Simulation summary

Q: What does harmonic transition-state theory on rev-vdW-DF2 give for MoF$_{6}$(ads) → MoF$_{5}$(ads) + F(ads) on the Mo(111) surface (remark: this method missed its lab check on barriers; the saddle is mainly another motion than the bond's breaking)?
A: The log10(k$_{f}$/s⁻¹) at 200 °C is 10.4, the log10(k$_{f}$/s⁻¹) at 300 °C is 10.5, the log10(k$_{f}$/s⁻¹) at 400 °C is 10.6, the common logarithm of the rate constant of the back reaction in s⁻¹ per site, at 300 °C and unit coverages is -8.0 and the log10 of the reactive sticking probability at 300 °C is 0.0.

Q: What does harmonic transition-state theory on r2SCAN+rVV10//rev-vdW-DF2 give for the reaction CH2NH* → CH2* + NH* on Ru(0001) (remark: the same calculation in rev-vdW-DF2 missed its lab check on barriers)?
A: The log10(k$_{f}$/s⁻¹) at 200 °C is 3.1, the log10(k$_{f}$/s⁻¹) at 300 °C is 4.9, the log10(k$_{f}$/s⁻¹) at 400 °C is 6.2, the common logarithm of the rate constant of the back reaction in s⁻¹ per site, at 300 °C and unit coverages is -5.4 and the log10 of the reactive sticking probability at 300 °C is 0.0.

Task: estimate the harmonic transition-state theory on rev-vdW-DF2 result for the reaction Rh(EtCp)(cod)* → Rh(cod)* + (EtCp)* on Rh(111) (cod: 1,5-cyclooctadiene) (remark: this method missed its lab check on barriers; the path may rise further; only an estimate, as no saddle converged).
Answer: log10(k$_{f}$/s⁻¹) at 200 °C 5.8, log10(k$_{f}$/s⁻¹) at 300 °C 6.9, log10(k$_{f}$/s⁻¹) at 400 °C 7.8, common logarithm of the rate constant of the back reaction in s⁻¹ per site, at 300 °C and unit coverages -11.6 and log10 of the reactive sticking probability at 300 °C 0.0